Computed values

Within optB88-vdW, nickel palladium boride (Ni5Pd3B4) (Cm, monoclinic) (remark: doubtful: it includes the strain energy of another functional's geometry) is found to have a formation energy per atom of -0.17 eV/atom.

Within DFT (LDA), substitutional P on the O site in GeO (Pca21, orthorhombic) (1/16 substitution) is found to have a total spin moment per cell of 0.997 Bohr magnetons and a max. atomic spin moment m_s of 0.250 Bohr magnetons.

A (001)-oriented surface of cobalt selenide (Co5Se8) (F-43m, cubic) (slab thickness = 14.5 Å) was studied in DFT (r2SCAN), where its surface energy per unit area equals 0.43 J/m².

the (11-20) C2P2TiV3 surface (P3m1, trigonal) (slab thickness = 4.6 Å) was studied in v2-sregTM, where its electronic DOS in a window of about ±0.2 eV centered on the Fermi energy equals 0.665 states/eV per atom.

A (11-20)-oriented surface of sodium magnesium copper fluoride (NaMgCuF6) (P312, trigonal) (slab thickness = 7.7 Å) was studied in DFT-PBEsol, where its max. atomic spin moment m_s equals 1.108 Bohr magnetons.

A (001)-oriented surface of potassium mercury telluride (K2HgTe2) (C2/m, monoclinic) (slab thickness = 8.4 Å) was studied in DFT-PBEsol, where its average nearest-neighbor distance ⟨d_NN⟩ equals 2.971 Å, its slab thickness between the outermost nuclei equals 5.295 Å and its closest atom–atom distance equals 2.607 Å.

A neutral Si vacancy (6-fold site) in hafnium nickel silicide (Hf2Ni2Si3) (P21/m, monoclinic) (28-atom supercell) was studied in vdW-DF2, where its electronic DOS in a window of about ±0.4 eV centered on the Fermi energy equals 0.454 states/eV per atom.

Within M06, a neutral Mg antisite on the Zn site in magnesium cadmium zinc oxide (MgCdZn2O4) (I-42m, tetragonal) (32-atom supercell) is found to have a theoretical largest spacing between adjacent energy levels near the Fermi level of 3.326 eV and a theoretical energy separation between the highest filled and lowest empty states of 3.326 eV.